Relaxed structures from a DFT study of W on C's site at the 30° Shockley partial in C (Fd-3m)

They can include metastable forms and reference structures, such as a clean host or a free molecule. Learned potentials proposed many of the starting structures, and made any amorphous part.

The defect in the perfect supercell (C575W, charge +2), relaxed in r2SCAN:
576
Lattice="13.0796 -12.3316 0 13.0796 12.3316 0 0 0 10.0687" pbc="T T T"
C 13.082 -10.786 -0.001
C 14.532 -10.279 -0.001
C 5.815 -4.11 0
C 18.82 -4.128 0.011
C 5.814 -2.57 0
C 23.271 -2.557 0.011
C 2.911 -2.056 0.001
C 7.267 -2.057 0
C 20.338 -1.981 0.011
C 2.908 -0.516 0
C 7.267 -0.518 0
C 11.626 -0.517 -0.001
C 24.717 -0.501 0.001
C 0.008 0.004 0.001
C 4.361 -0.005 0
C 8.72 -0.006 0.001
C 4.357 1.533 0
C 8.721 1.533 0.002
C 13.081 1.539 0.001
C 5.811 2.043 0.001
C 10.177 2.043 0.004
C 14.533 2.055 0
C 5.805 3.58 0.001
C 10.181 3.579 0.009
C 14.536 3.596 0.002
C 7.265 4.09 0.004
C 11.634 4.1 0.007
C 15.988 4.112 0
C 7.261 5.63 0.01
C 11.641 5.641 0.011
C 15.99 5.653 0.002
C 8.77 6.072 0.049
C 13.091 6.162 0.007
C 17.442 6.168 0
C 13.098 7.705 0.009
C 17.442 7.709 0.001
C 10.277 8.204 0.049
C 14.545 8.22 0.004
C 14.54 9.762 0.003
C 11.643 10.284 0.004
C 8.975 7.526 0.2
C 12.355 -10.272 1.258
C 12.351 -8.732 1.257
C 16.707 -8.743 1.258
C 9.446 -8.214 1.256
C 13.802 -8.222 1.257
C 9.445 -6.675 1.257
C 13.798 -6.682 1.256
C 18.154 -6.695 1.258
C 6.54 -6.162 1.257
C 10.897 -6.163 1.256
C 15.248 -6.171 1.256
C 19.606 -4.657 1.277
C 6.54 -4.622 1.258
C 10.896 -4.623 1.256
C 15.243 -4.629 1.255
C 7.992 -4.11 1.257
C 12.347 -4.111 1.256
C 16.692 -4.115 1.257
C 21.096 -4.127 1.327
C 3.637 -2.57 1.26
C 7.993 -2.57 1.258
C 12.349 -2.57 1.256
C 16.702 -2.569 1.252
C 21.098 -2.546 1.277
C 5.088 -2.057 1.259
C 9.445 -2.057 1.258
C 13.802 -2.055 1.255
C 18.155 -2.047 1.26
C 22.547 -2.042 1.264
C 0.733 -0.512 1.26
C 5.087 -0.518 1.259
C 9.447 -0.518 1.259
C 13.804 -0.515 1.256
C 18.163 -0.503 1.252
C 22.535 -0.497 1.258
C 2.184 -0.001 1.259
C 6.54 -0.006 1.259
C 10.9 -0.005 1.259
C 15.257 0.001 1.255
C 19.616 0.021 1.257
C 23.988 0.01 1.259
C 2.18 1.539 1.258
C 6.539 1.532 1.26
C 10.903 1.533 1.263
C 15.259 1.543 1.257
C 19.618 1.559 1.255
C 23.983 1.551 1.257
C 3.632 2.049 1.258
C 7.993 2.043 1.262
C 12.356 2.05 1.261
C 16.711 2.059 1.256
C 21.074 2.069 1.256
C 7.996 3.579 1.267
C 12.359 3.59 1.265
C 16.713 3.6 1.258
C 21.073 3.607 1.256
C 5.081 4.097 1.259
C 9.462 4.071 1.282
C 13.811 4.107 1.262
C 18.166 4.117 1.257
C 9.477 5.586 1.303
C 13.815 5.649 1.265
C 18.167 5.656 1.258
C 6.535 6.141 1.264
C 10.929 6.145 1.282
C 15.266 6.165 1.262
C 10.971 7.7 1.303
C 15.268 7.707 1.263
C 12.395 8.219 1.283
C 16.718 8.222 1.26
C 12.369 9.765 1.267
C 13.817 10.279 1.262
C 13.081 -10.788 2.516
C 14.533 -10.277 2.516
C 10.172 -8.729 2.515
C 14.53 -8.737 2.515
C 11.625 -8.218 2.515
C 15.982 -8.226 2.515
C 7.266 -6.674 2.515
C 11.622 -6.678 2.514
C 15.978 -6.685 2.514
C 8.718 -6.162 2.515
C 13.074 -6.166 2.514
C 17.432 -6.174 2.515
C 8.718 -4.623 2.515
C 13.072 -4.625 2.513
C 17.429 -4.631 2.511
C 5.815 -4.109 2.517
C 10.17 -4.11 2.515
C 14.523 -4.112 2.513
C 18.883 -4.112 2.521
C 5.815 -2.57 2.517
C 10.171 -2.57 2.516
C 14.527 -2.57 2.512
C 18.891 -2.568 2.511
C 23.267 -2.566 2.527
C 2.912 -2.055 2.519
C 7.267 -2.057 2.517
C 11.624 -2.057 2.515
C 15.98 -2.054 2.512
C 20.344 -2.046 2.521
C 2.91 -0.515 2.518
C 7.267 -0.518 2.518
C 11.626 -0.517 2.517
C 15.983 -0.512 2.512
C 20.348 -0.501 2.511
C 24.713 -0.509 2.518
C 0.005 0.003 2.518
C 4.362 -0.003 2.518
C 8.72 -0.006 2.519
C 13.079 -0.002 2.516
C 17.436 0.006 2.512
C 21.803 0.01 2.515
C 4.359 1.537 2.517
C 8.722 1.532 2.521
C 13.081 1.538 2.519
C 17.438 1.547 2.513
C 21.801 1.552 2.514
C 5.813 2.047 2.518
C 10.178 2.04 2.526
C 14.533 2.055 2.517
C 18.891 2.066 2.514
C 23.255 2.062 2.515
C 5.811 3.587 2.518
C 10.183 3.573 2.534
C 14.536 3.596 2.52
C 18.892 3.605 2.514
C 7.267 4.096 2.522
C 11.635 4.099 2.529
C 15.988 4.112 2.518
C 20.345 4.118 2.515
C 7.269 5.636 2.527
C 11.643 5.64 2.535
C 15.99 5.653 2.519
C 8.73 6.139 2.539
C 13.094 6.161 2.529
C 17.442 6.169 2.518
C 13.104 7.705 2.534
C 17.443 7.709 2.518
C 10.201 8.22 2.539
C 14.548 8.221 2.527
C 14.541 9.763 2.522
C 11.639 10.28 2.522
C 8.749 7.686 2.562
C 12.354 -10.274 3.774
C 12.351 -8.733 3.773
C 16.709 -8.74 3.774
C 9.445 -8.216 3.772
C 13.803 -8.222 3.773
C 9.444 -6.676 3.773
C 13.8 -6.681 3.771
C 18.161 -6.687 3.773
C 6.54 -6.162 3.774
C 10.896 -6.164 3.772
C 15.252 -6.169 3.77
C 6.54 -4.622 3.775
C 10.895 -4.624 3.772
C 15.249 -4.627 3.768
C 19.618 -4.631 3.773
C 7.993 -4.11 3.775
C 12.345 -4.111 3.771
C 16.702 -4.112 3.767
C 21.074 -4.112 3.791
C 3.637 -2.569 3.777
C 7.993 -2.57 3.775
C 12.349 -2.57 3.772
C 16.707 -2.569 3.768
C 21.078 -2.565 3.774
C 5.089 -2.056 3.776
C 9.446 -2.057 3.775
C 13.801 -2.055 3.771
C 18.161 -2.051 3.769
C 22.532 -2.049 3.777
C 0.731 -0.512 3.776
C 5.088 -0.517 3.776
C 9.447 -0.518 3.776
C 13.804 -0.515 3.773
C 18.164 -0.508 3.768
C 22.53 -0.506 3.773
C 2.183 0 3.776
C 6.541 -0.005 3.776
C 10.9 -0.006 3.778
C 15.256 0.002 3.771
C 19.617 0.011 3.767
C 23.984 0.006 3.774
C 2.18 1.54 3.775
C 6.54 1.535 3.777
C 10.903 1.532 3.781
C 15.259 1.543 3.774
C 23.981 1.547 3.773
C 19.618 1.553 3.769
C 7.994 2.046 3.779
C 12.355 2.05 3.78
C 3.633 2.051 3.775
C 16.711 2.059 3.772
C 21.073 2.065 3.771
C 7.995 3.586 3.781
C 12.359 3.59 3.784
C 16.713 3.6 3.774
C 21.072 3.605 3.772
C 5.083 4.103 3.775
C 9.45 4.097 3.788
C 13.811 4.108 3.781
C 18.165 4.118 3.773
C 9.454 5.639 3.796
C 13.814 5.649 3.784
C 18.167 5.657 3.775
C 6.537 6.157 3.777
C 10.908 6.16 3.79
C 15.266 6.166 3.781
C 10.913 7.704 3.796
C 15.269 7.707 3.782
C 12.366 8.221 3.788
C 16.719 8.222 3.779
C 12.362 9.764 3.782
C 13.814 10.278 3.779
C 13.081 -10.788 5.032
C 14.533 -10.277 5.032
C 10.172 -8.729 5.03
C 14.529 -8.737 5.031
C 11.624 -8.218 5.031
C 15.981 -8.226 5.03
C 7.266 -6.674 5.032
C 11.622 -6.678 5.03
C 15.977 -6.685 5.028
C 8.719 -6.162 5.032
C 13.072 -6.166 5.029
C 17.429 -6.172 5.026
C 8.718 -4.622 5.032
C 13.069 -4.625 5.027
C 17.424 -4.629 5.021
C 5.815 -4.11 5.034
C 10.17 -4.11 5.032
C 14.517 -4.112 5.024
C 18.881 -4.112 5.02
C 5.815 -2.57 5.034
C 10.171 -2.57 5.033
C 14.525 -2.569 5.027
C 18.889 -2.567 5.024
C 23.26 -2.564 5.036
C 2.911 -2.055 5.035
C 7.267 -2.057 5.034
C 11.624 -2.057 5.032
C 15.978 -2.052 5.025
C 20.343 -2.044 5.02
C 2.909 -0.515 5.034
C 7.267 -0.518 5.034
C 11.626 -0.518 5.034
C 15.981 -0.511 5.027
C 20.345 -0.498 5.021
C 24.711 -0.509 5.033
C 0.004 0.003 5.033
C 4.361 -0.003 5.034
C 8.72 -0.005 5.035
C 13.079 -0.002 5.033
C 17.433 0.007 5.025
C 21.801 0.012 5.027
C 4.359 1.537 5.033
C 8.721 1.534 5.037
C 13.081 1.538 5.036
C 17.437 1.549 5.028
C 21.8 1.553 5.028
C 5.812 2.048 5.034
C 10.175 2.047 5.039
C 14.533 2.055 5.034
C 18.889 2.071 5.024
C 23.254 2.063 5.03
C 5.81 3.588 5.033
C 10.176 3.588 5.043
C 14.536 3.596 5.037
C 18.891 3.608 5.028
C 7.265 4.101 5.036
C 11.63 4.106 5.042
C 15.988 4.112 5.035
C 20.345 4.119 5.03
C 7.264 5.643 5.036
C 11.631 5.648 5.046
C 15.99 5.653 5.037
C 8.718 6.16 5.05
C 13.085 6.164 5.043
C 17.442 6.169 5.035
C 8.72 7.707 5.047
C 13.088 7.707 5.043
C 17.443 7.709 5.036
C 10.177 8.224 5.05
C 14.541 8.222 5.04
C 14.539 9.763 5.037
C 11.634 10.281 5.036
C 12.355 -10.272 6.289
C 12.351 -8.732 6.289
C 16.706 -8.743 6.289
C 9.446 -8.213 6.289
C 13.801 -8.222 6.288
C 9.445 -6.675 6.29
C 13.797 -6.682 6.287
C 18.153 -6.692 6.284
C 6.54 -6.162 6.291
C 10.897 -6.163 6.289
C 15.244 -6.171 6.283
C 6.541 -4.622 6.292
C 10.895 -4.623 6.29
C 15.234 -4.627 6.276
C 19.6 -4.634 6.272
C 7.993 -4.109 6.292
C 12.346 -4.111 6.288
C 16.673 -4.113 6.266
C 21.057 -4.1 6.301
C 3.636 -2.57 6.294
C 7.993 -2.57 6.292
C 12.349 -2.57 6.29
C 16.698 -2.567 6.281
C 21.074 -2.548 6.272
C 5.088 -2.057 6.293
C 9.446 -2.057 6.292
C 13.801 -2.055 6.288
C 18.155 -2.047 6.278
C 22.534 -2.041 6.285
C 0.732 -0.512 6.292
C 5.087 -0.517 6.292
C 9.447 -0.518 6.293
C 13.804 -0.514 6.29
C 18.159 -0.5 6.281
C 22.532 -0.497 6.284
C 2.183 -0.001 6.292
C 6.54 -0.005 6.292
C 10.9 -0.005 6.293
C 15.256 0.002 6.288
C 19.608 0.039 6.266
C 23.986 0.011 6.288
C 2.179 1.539 6.291
C 6.539 1.533 6.292
C 10.902 1.535 6.295
C 15.259 1.543 6.291
C 19.613 1.567 6.277
C 23.982 1.551 6.288
C 3.631 2.049 6.29
C 7.993 2.046 6.294
C 12.354 2.051 6.295
C 16.711 2.06 6.289
C 21.072 2.073 6.283
C 7.993 3.584 6.294
C 12.357 3.592 6.298
C 16.713 3.601 6.291
C 21.072 3.609 6.287
C 5.08 4.099 6.289
C 9.447 4.1 6.301
C 13.809 4.109 6.296
C 18.165 4.118 6.29
C 9.447 5.643 6.306
C 13.812 5.65 6.298
C 18.167 5.657 6.292
C 6.529 6.153 6.285
C 10.901 6.164 6.306
C 15.264 6.166 6.296
C 10.907 7.71 6.306
C 15.266 7.707 6.296
C 12.362 8.223 6.301
C 16.717 8.222 6.294
C 12.363 9.766 6.294
C 13.814 10.278 6.294
C 13.082 -10.786 7.549
C 14.532 -10.279 7.549
C 10.174 -8.724 7.547
C 14.526 -8.739 7.547
C 11.626 -8.215 7.548
C 15.975 -8.232 7.546
C 7.266 -6.674 7.549
C 11.623 -6.676 7.548
C 15.965 -6.692 7.542
C 8.719 -6.162 7.549
C 13.073 -6.165 7.547
C 17.408 -6.187 7.535
C 8.719 -4.622 7.55
C 13.07 -4.625 7.546
C 17.368 -4.632 7.508
C 10.171 -4.11 7.549
C 14.518 -4.111 7.542
C 18.8 -4.128 7.484
C 14.524 -2.569 7.545
C 18.875 -2.557 7.539
C 23.274 -2.548 7.543
C 11.624 -2.057 7.549
C 15.975 -2.052 7.542
C 20.331 -1.962 7.484
C 15.981 -0.51 7.545
C 24.718 -0.5 7.548
C 20.329 -0.443 7.508
C 0.008 0.005 7.549
C 13.078 -0.002 7.55
C 17.433 0.009 7.542
C 21.808 0.038 7.535
C 4.356 1.533 7.55
C 17.437 1.55 7.546
C 21.803 1.566 7.542
C 5.81 2.043 7.55
C 18.889 2.071 7.543
C 23.258 2.072 7.546
C 5.804 3.579 7.548
C 18.891 3.607 7.547
C 7.262 4.09 7.549
C 20.346 4.119 7.548
C 7.253 5.624 7.543
C 8.73 7.7 7.542
C 11.643 10.287 7.549
C 5.815 -4.11 7.551
C 5.814 -2.57 7.551
C 10.171 -2.57 7.55
C 2.91 -2.056 7.552
C 7.267 -2.057 7.551
C 2.908 -0.516 7.551
C 7.267 -0.518 7.551
C 11.626 -0.517 7.551
C 4.36 -0.005 7.551
C 8.72 -0.005 7.552
C 8.721 1.534 7.553
C 13.081 1.539 7.552
C 10.175 2.046 7.554
C 14.533 2.055 7.551
C 10.178 3.585 7.556
C 14.535 3.596 7.553
C 11.631 4.104 7.556
C 15.987 4.112 7.551
C 11.634 5.646 7.558
C 15.989 5.653 7.553
C 8.711 6.152 7.572
C 13.087 6.163 7.557
C 17.441 6.169 7.551
C 13.091 7.706 7.556
C 17.442 7.709 7.552
C 10.182 8.233 7.572
C 14.541 8.221 7.554
C 14.539 9.762 7.553
C 19.32 -4.805 8.688
C 21.142 -2.227 8.689
C 12.36 -10.264 8.808
C 16.696 -8.758 8.807
C 12.354 -8.728 8.807
C 9.447 -8.213 8.807
C 13.803 -8.22 8.807
C 9.445 -6.674 8.808
C 13.798 -6.681 8.806
C 18.115 -6.746 8.803
C 6.54 -6.162 8.809
C 10.897 -6.163 8.807
C 15.247 -6.171 8.804
C 6.54 -4.622 8.809
C 10.896 -4.623 8.807
C 15.238 -4.628 8.802
C 7.993 -4.11 8.809
C 12.347 -4.111 8.806
C 16.681 -4.113 8.792
C 3.636 -2.57 8.811
C 7.993 -2.57 8.809
C 12.349 -2.57 8.807
C 16.696 -2.568 8.8
C 5.088 -2.057 8.81
C 9.446 -2.057 8.809
C 13.801 -2.055 8.806
C 18.149 -2.043 8.793
C 22.591 -1.963 8.79
C 0.731 -0.513 8.81
C 5.087 -0.518 8.81
C 9.447 -0.518 8.81
C 13.804 -0.514 8.807
C 18.159 -0.498 8.8
C 22.57 -0.443 8.803
C 2.181 -0.003 8.81
C 6.54 -0.006 8.81
C 10.9 -0.005 8.81
C 15.256 0.002 8.806
C 19.611 0.032 8.792
C 24.006 0.038 8.807
C 2.176 1.535 8.809
C 6.539 1.533 8.81
C 10.902 1.534 8.812
C 15.259 1.543 8.808
C 19.616 1.564 8.803
C 23.993 1.566 8.807
C 3.625 2.041 8.809
C 7.993 2.045 8.812
C 12.355 2.051 8.812
C 16.711 2.06 8.807
C 21.074 2.071 8.804
C 7.994 3.584 8.811
C 12.358 3.591 8.814
C 16.713 3.601 8.809
C 21.073 3.608 8.806
C 5.061 4.071 8.807
C 9.454 4.09 8.815
C 13.81 4.108 8.813
C 18.166 4.117 8.808
C 9.464 5.624 8.82
C 13.813 5.65 8.814
C 18.167 5.656 8.809
C 6.474 6.072 8.79
C 10.915 6.155 8.819
C 15.265 6.166 8.812
C 10.931 7.699 8.82
C 15.267 7.707 8.812
C 12.374 8.22 8.815
C 16.717 8.222 8.811
C 12.363 9.765 8.812
C 13.814 10.278 8.812
W 20.822 -3.934 9.245
C 10.174 -8.725 10.067
C 14.527 -8.739 10.067
C 11.626 -8.216 10.066
C 15.976 -8.233 10.067
C 7.266 -6.674 10.067
C 11.623 -6.677 10.066
C 15.968 -6.692 10.066
C 8.719 -6.162 10.067
C 13.074 -6.166 10.066
C 17.416 -6.193 10.066
C 8.718 -4.622 10.067
C 13.071 -4.625 10.065
C 17.385 -4.646 10.061
C 10.171 -4.11 10.067
C 14.521 -4.112 10.064
C 10.171 -2.57 10.067
C 14.525 -2.569 10.064
C 18.861 -2.546 10.053
C 11.624 -2.057 10.067
C 15.977 -2.053 10.062
C 15.982 -0.511 10.064
C 20.348 -0.454 10.061
C 13.079 -0.002 10.067
C 17.434 0.008 10.062
C 21.816 0.032 10.066
C 17.438 1.549 10.065
C 21.804 1.564 10.067
C 18.89 2.068 10.065
C 23.259 2.07 10.067
C 18.892 3.606 10.066
C 20.346 4.118 10.066
